Relaxed structures from a DFT study of an O vacancy near the interface of Al2O3 on In-terminated InP(001)

They can include metastable forms and reference structures, such as a clean host or a free molecule. Learned potentials proposed many of the starting structures, and made any amorphous part.

A periodic cell (Al58H2In56O97P48, charge +1, net moment 1 μB), relaxed in HSE06:
261
Lattice="11.8136 0 0 0 11.8136 0 0.3338 0.4991 31.6408" pbc="T T T"
In 0.529 0.111 0.087
O 7.905 10.802 0.081
In 8.974 3.077 0.159
In 11.437 6.395 0.204
In 2.768 3.349 0.256
In 6.103 11.817 0.451
In 2.965 9.076 0.96
In 8.933 9.246 0.98
P 4.535 4.779 1.554
P 7.424 1.771 1.7
P 10.291 4.668 1.69
P 1.553 1.719 1.817
P 1.364 7.436 1.841
P 7.318 7.491 1.782
P 10.662 10.791 1.886
P 4.554 10.626 2.034
In 5.907 3.28 3.14
In 8.979 0.325 3.228
In 11.833 3.209 3.182
In 3.061 6.083 3.224
In 8.848 6.092 3.269
In 0.07 9.123 3.342
In 2.984 0.335 3.384
In 5.977 8.994 3.385
P 4.546 1.788 4.734
P 1.547 4.631 4.684
P 7.383 4.641 4.741
P 10.368 7.59 4.713
P 7.507 10.58 4.685
P 10.382 1.796 4.751
P 4.421 7.588 4.786
P 1.567 10.577 4.803
In 6.004 0.238 6.174
In 11.85 0.265 6.2
In 3.01 3.196 6.214
In 8.888 3.213 6.236
In 0.075 6.132 6.17
In 5.946 6.13 6.233
In 8.932 9.096 6.203
In 3.011 9.106 6.281
P 1.533 1.719 7.681
P 7.44 1.706 7.698
P 4.471 4.664 7.702
P 10.399 4.684 7.674
P 1.515 7.609 7.693
P 7.434 7.633 7.673
P 4.518 10.598 7.684
P 10.393 10.581 7.675
In 8.925 6.163 9.145
In 3.011 0.243 9.155
In 8.922 0.231 9.166
In 5.958 3.19 9.164
In 11.864 3.194 9.155
In 3 6.142 9.166
In 5.966 9.103 9.165
In 11.853 9.099 9.155
P 4.476 1.724 10.635
P 10.403 1.707 10.638
P 1.508 4.687 10.635
P 7.447 4.685 10.617
P 4.495 7.604 10.631
P 10.396 7.619 10.644
P 1.51 10.584 10.622
P 7.445 10.569 10.64
In 11.86 0.229 12.142
In 5.983 0.265 12.092
In 2.986 3.209 12.084
In 8.931 3.215 12.082
In 5.986 6.146 12.126
In 11.861 6.147 12.142
In 2.966 9.065 12.053
In 8.908 9.08 12.11
P 4.461 10.548 13.461
P 1.502 1.776 13.581
P 7.457 1.767 13.557
P 4.483 4.655 13.569
P 10.395 4.651 13.617
P 1.519 7.641 13.618
P 7.49 7.588 13.63
P 10.349 10.554 13.604
In 3.032 0.245 14.899
In 5.975 9.164 14.945
In 8.904 0.286 15.046
In 3.003 6.113 15.031
In 5.939 3.177 15.056
In 11.838 3.199 15.148
In 11.767 9.038 15.101
In 8.949 6.078 15.151
P 4.629 1.478 16.444
P 4.606 7.58 16.429
P 1.415 10.737 16.364
P 7.265 10.756 16.451
P 10.383 1.661 16.624
P 7.421 4.581 16.621
P 1.564 4.692 16.578
P 10.483 7.455 16.716
In 2.957 9.1 17.434
In 8.784 9.097 17.518
In 3.035 2.931 17.655
In 6.308 6.422 17.959
In 0.301 0.456 18.124
In 8.806 2.977 18.139
In 6.026 0.335 18.432
In 0.456 6.155 18.428
O 1.481 7.934 18.357
O 7.29 8.081 18.615
O 1.491 2.022 18.777
O 7.718 1.417 19.144
O 4.41 3.298 19.171
H 9.562 4.004 19.305
O 2.684 10.113 19.304
O 8.591 10.227 19.326
O 3.334 5.965 19.683
Al 1.302 8.989 19.732
O 4.318 0.657 19.773
O 5.618 10.227 19.822
O 0.655 4.582 19.891
Al 7.117 9.277 19.915
Al 4.553 4.803 20.008
O 6.028 5.803 19.967
O 11.42 9.341 20.004
O 11.483 11.781 20.037
Al 1.094 2.912 20.232
Al 10.066 10.628 20.288
Al 3.962 10.819 20.322
O 11.656 6.918 20.61
Al 4.348 2.215 20.744
Al 7.911 1.433 20.947
O 11.383 2.453 21.019
O 2.206 8.303 21.102
O 6.209 2.191 21.164
O 2.569 2.92 21.222
Al 3.017 6.779 21.15
O 9.48 0.447 21.301
Al 0.38 5.476 21.373
O 7.084 8.212 21.408
Al 6.126 6.686 21.529
Al 10.922 8.312 21.479
O 9.506 9.482 21.537
O 4.711 4.018 21.611
Al 11.35 0.759 21.719
O 8.484 3.057 21.731
O 3.127 10.632 21.992
Al 10.219 3.236 22.142
O 2.04 5.617 22.133
O 4.471 6.888 22.141
O 7.27 11.976 22.149
Al 6.655 3.679 22.174
O 4.239 1.158 22.355
O 10.862 4.876 22.386
O 1.195 0.893 22.528
Al 3.035 4.069 22.582
O 6.863 5.47 22.601
Al 8.403 8.567 22.643
Al 2.09 9.24 22.615
O 9.827 7.393 22.682
O 0.274 9.024 22.682
Al 5.911 1.066 22.814
Al 8.92 11.563 22.977
Al 2.809 12.13 22.976
O 10.809 11.46 23.142
O 10.934 2.346 23.493
O 6.426 2.653 23.623
Al 10.202 5.987 23.651
O 1.617 3.672 23.766
O 2.832 8.103 23.78
O 8.52 10.011 23.79
Al 0.96 2.012 23.94
O 4.116 4.764 23.895
Al 11.679 10.205 23.949
Al 3.802 6.582 23.985
O 8.796 1.124 24.157
O 7.704 7.781 24.16
O 1.67 10.306 24.246
Al 7.163 6.099 24.299
O 8.867 5.205 24.468
O 2.733 1.166 24.55
O 11.71 6.268 24.589
O 6.144 12.166 24.616
Al 7.287 1.696 24.814
O 5.315 7.009 24.799
Al 1.191 5.04 24.854
Al 10.233 1.685 25.123
Al 8.8 8.91 25.177
Al 2.334 8.975 25.226
O 10.749 9.565 25.346
O 12.009 1.409 25.414
Al 5.005 4.434 25.372
O 6.711 4.799 25.427
O 2.569 5.972 25.39
O 9.616 7.44 25.793
Al 8.447 4.141 25.906
Al 11.439 7.56 25.907
O 10.161 3.345 26.021
Al 3.617 1.362 26.071
O 4.571 2.9 26.144
Al 5.35 8.227 26.079
Al 6.039 11.256 26.143
O 7.771 2.506 26.241
O 3.663 8.794 26.344
O 1.045 4.245 26.447
O 1.178 8.321 26.366
O 9.663 0.49 26.505
O 8.489 9.699 26.752
O 4.525 11.825 26.781
Al 10.207 10.579 26.908
Al 0.703 0.968 26.997
O 4.48 5.293 26.958
Al 2.6 5.085 27.136
O 6.54 7.481 27.184
O 12.011 11.154 27.201
O 2.34 1.423 27.323
Al 11.409 3.602 27.262
O 11.153 6.395 27.266
Al 9.398 6.554 27.298
O 6.906 12.109 27.449
O 8.594 5.032 27.466
Al 8.385 1.325 27.618
Al 2.565 8.087 27.74
Al 4.776 3.634 27.903
O 11.495 1.984 28.041
O 1.925 6.428 28.118
Al 7.609 8.834 28.143
Al 5.539 6.325 28.214
O 3.047 3.795 28.361
O 10.738 9.464 28.393
O 6.008 9.683 28.425
O 4.15 7.541 28.46
O 6.111 4.641 28.64
O 8.835 7.487 28.603
Al 5.344 12.181 28.573
O 4.855 2.081 28.663
Al 0.313 6.092 28.674
O 8.475 2.68 28.794
O 1.963 9.52 28.823
Al 0.371 10.362 28.75
Al 7.826 4.26 28.941
O 11.694 4.394 28.861
Al 3.029 1.925 28.953
O 9.209 12.14 29.042
O 3.651 11.949 29.339
Al 10.667 1.219 29.439
Al 5.158 8.577 29.481
O 8.377 9.553 29.638
Al 9.94 8.442 29.652
O 11.458 7.147 29.827
O 6.121 7.133 29.866
Al 2.99 10.5 29.947
O 11.795 11.697 29.886
Al 8.029 11.214 29.976
O 6.41 11.976 30.036
O 1.706 2.121 30.148
Al 0.564 3.471 30.232
O 8.085 4.859 30.629
O 4.164 9.37 30.645
O 10.884 2.482 30.741
H 4.237 3.056 30.841
O 1.291 4.737 31.201
O 10.296 8.499 31.392
O 2.101 10.806 31.416
In 6.761 6.267 31.625

A periodic cell (Al58H2In56O97P48), relaxed in HSE06:
261
Lattice="11.8136 0 0 0 11.8136 0 0.3338 0.4991 31.6408" pbc="T T T"
In 0.514 0.114 0.051
In 8.977 3.043 0.147
O 7.839 10.765 0.056
In 2.754 3.308 0.236
In 11.47 6.331 0.196
In 6.072 0.02 0.393
In 8.906 9.214 0.902
In 2.939 9.085 0.974
P 4.521 4.748 1.553
P 7.414 1.749 1.693
P 10.283 4.639 1.694
P 1.535 1.697 1.815
P 1.359 7.421 1.849
P 7.309 7.465 1.769
P 10.63 10.765 1.847
P 4.552 10.635 2.022
In 5.902 3.26 3.132
In 8.967 0.297 3.205
In 11.823 3.19 3.18
In 3.063 6.071 3.215
In 8.842 6.082 3.255
In 0.04 9.114 3.316
In 2.976 0.322 3.375
In 5.973 8.987 3.354
P 4.535 1.777 4.736
P 10.366 1.772 4.744
P 1.54 4.622 4.681
P 7.376 4.631 4.737
P 10.356 7.58 4.712
P 7.495 10.567 4.682
P 4.421 7.585 4.777
P 1.547 10.563 4.79
In 5.995 0.228 6.167
In 11.842 0.254 6.193
In 3.003 3.191 6.21
In 8.881 3.201 6.225
In 0.07 6.125 6.162
In 5.941 6.125 6.223
In 8.922 9.088 6.198
In 3 9.098 6.265
P 1.523 1.712 7.679
P 7.432 1.7 7.697
P 4.465 4.662 7.701
P 10.391 4.677 7.67
P 1.509 7.605 7.691
P 7.426 7.626 7.674
P 4.506 10.591 7.681
P 10.384 10.574 7.676
In 8.92 6.159 9.143
In 3.005 0.24 9.153
In 8.917 0.229 9.165
In 5.953 3.189 9.162
In 11.858 3.192 9.152
In 2.995 6.141 9.164
In 5.959 9.101 9.163
In 11.849 9.096 9.154
P 4.47 1.724 10.636
P 10.396 1.708 10.641
P 1.502 4.687 10.636
P 7.442 4.684 10.62
P 4.488 7.604 10.635
P 10.39 7.617 10.646
P 1.504 10.584 10.625
P 7.437 10.569 10.642
In 11.857 0.233 12.146
In 5.979 0.269 12.097
In 2.982 3.212 12.088
In 8.929 3.218 12.088
In 5.983 6.149 12.13
In 11.857 6.149 12.148
In 2.964 9.069 12.059
In 8.905 9.083 12.113
P 4.457 10.554 13.469
P 1.497 1.783 13.587
P 7.453 1.772 13.563
P 4.478 4.66 13.574
P 10.391 4.655 13.626
P 1.514 7.646 13.623
P 7.486 7.592 13.634
P 10.346 10.56 13.608
In 3.03 0.256 14.912
In 3.001 6.122 15.042
In 5.977 9.174 14.955
In 8.904 0.295 15.056
In 5.936 3.185 15.067
In 11.765 9.047 15.113
In 11.837 3.207 15.164
In 8.949 6.089 15.164
P 4.604 7.592 16.436
P 1.409 10.75 16.375
P 4.63 1.485 16.453
P 7.268 10.766 16.459
P 10.384 1.666 16.636
P 7.418 4.592 16.629
P 1.564 4.704 16.59
P 10.486 7.465 16.726
In 2.958 9.117 17.445
In 8.793 9.113 17.535
In 3.036 2.94 17.669
In 6.308 6.437 17.972
In 0.297 0.46 18.158
In 8.806 2.985 18.156
O 1.48 7.956 18.363
In 6.032 0.342 18.457
In 0.476 6.168 18.461
O 7.29 8.101 18.618
O 1.487 2.035 18.78
O 7.73 1.419 19.155
O 4.414 3.317 19.171
H 9.565 4.034 19.296
O 2.689 10.13 19.309
O 8.6 10.242 19.338
O 3.325 5.98 19.689
Al 1.307 9.005 19.748
O 4.318 0.674 19.768
O 5.625 10.247 19.821
O 0.649 4.589 19.901
Al 7.125 9.291 19.93
Al 4.548 4.819 20.019
O 6.023 5.82 19.968
O 11.422 9.354 20.007
O 11.484 11.8 20.068
Al 1.089 2.918 20.244
Al 10.072 10.648 20.314
Al 3.966 10.838 20.334
O 11.665 6.926 20.607
Al 4.353 2.232 20.756
Al 7.911 1.438 20.966
O 11.375 2.467 21.014
O 2.215 8.317 21.109
O 6.215 2.206 21.161
O 2.565 2.931 21.225
Al 3.018 6.789 21.167
O 9.482 0.453 21.33
Al 0.375 5.483 21.389
O 7.094 8.222 21.409
Al 6.132 6.697 21.541
Al 10.928 8.321 21.486
O 9.512 9.495 21.549
O 4.702 4.024 21.612
O 8.489 3.064 21.729
Al 11.336 0.79 21.779
O 3.135 10.639 21.994
Al 10.218 3.248 22.148
O 2.034 5.624 22.132
O 4.478 6.896 22.139
O 7.262 11.972 22.142
Al 6.664 3.681 22.19
O 4.237 1.166 22.341
O 10.862 4.882 22.405
O 1.2 0.897 22.534
Al 3.029 4.083 22.591
O 6.86 5.471 22.6
Al 2.103 9.245 22.635
O 9.833 7.391 22.663
Al 8.418 8.568 22.657
O 0.284 9.032 22.68
Al 5.905 1.06 22.835
Al 8.909 11.559 23.004
Al 2.816 12.136 22.979
O 10.806 11.452 23.18
O 10.928 2.293 23.46
O 6.435 2.657 23.627
Al 10.187 6.006 23.672
O 1.6 3.686 23.765
O 2.847 8.101 23.786
O 8.535 10.003 23.815
O 4.12 4.772 23.893
Al 0.981 2.012 23.954
Al 3.828 6.595 24.023
Al 11.694 10.194 23.969
O 7.706 7.771 24.139
O 8.761 1.115 24.176
Al 7.118 6.11 24.313
O 1.693 10.298 24.253
O 2.731 1.185 24.543
O 8.854 5.198 24.458
O 11.704 6.298 24.588
O 6.072 12.185 24.579
O 5.362 7.006 24.795
Al 7.238 1.67 24.854
Al 1.176 5.064 24.855
Al 10.224 1.654 25.118
Al 8.713 8.902 25.219
Al 2.362 8.961 25.253
O 12.009 1.415 25.414
Al 5.004 4.438 25.372
O 6.71 4.786 25.433
O 2.572 5.965 25.385
O 10.8 9.522 25.367
O 9.585 7.433 25.776
Al 8.444 4.127 25.887
Al 11.419 7.63 25.902
O 10.161 3.327 25.987
Al 5.478 8.428 25.955
Al 5.976 11.079 26.035
Al 3.634 1.353 26.064
O 4.565 2.905 26.133
O 7.763 2.499 26.255
O 1.034 4.251 26.44
O 1.189 8.322 26.377
O 3.68 8.717 26.362
O 9.683 0.465 26.499
O 8.568 9.666 26.826
O 4.521 11.816 26.763
Al 10.228 10.547 26.932
Al 0.704 0.965 26.997
O 4.477 5.296 26.953
Al 2.605 5.08 27.125
Al 11.397 3.591 27.24
O 11.152 6.426 27.246
O 6.538 7.535 27.191
O 12.024 11.151 27.21
O 2.342 1.425 27.312
Al 9.396 6.547 27.285
O 6.892 12.052 27.361
O 8.62 5.006 27.453
Al 8.358 1.27 27.595
Al 2.614 8.073 27.747
Al 4.781 3.642 27.894
O 11.493 1.983 28.04
O 1.94 6.417 28.108
Al 5.541 6.356 28.172
Al 7.632 8.805 28.194
O 3.049 3.79 28.359
O 10.8 9.422 28.407
Al 5.361 12.172 28.491
O 4.863 2.078 28.632
O 6.129 4.646 28.607
Al 0.321 6.091 28.632
O 8.859 7.444 28.628
O 4.153 7.533 28.55
O 6.111 9.692 28.656
O 8.505 2.642 28.781
O 11.689 4.394 28.839
O 1.995 9.52 28.834
Al 0.405 10.355 28.755
Al 3.046 1.91 28.935
Al 7.836 4.225 28.913
O 9.185 12.087 29.017
O 3.672 11.944 29.33
Al 10.621 1.208 29.409
Al 5.183 8.545 29.562
Al 9.993 8.398 29.659
O 8.475 9.511 29.69
O 11.491 7.111 29.829
O 6.151 7.094 29.89
Al 3.023 10.494 29.95
Al 7.98 11.156 29.935
O 11.778 11.702 29.874
O 6.423 12.046 29.988
O 1.724 2.123 30.144
Al 0.558 3.457 30.197
O 8.085 4.804 30.62
O 10.882 2.464 30.725
O 4.163 9.358 30.7
H 4.266 3.017 30.865
O 1.275 4.708 31.204
O 10.335 8.433 31.416
O 2.105 10.819 31.407
In 6.765 6.208 31.618
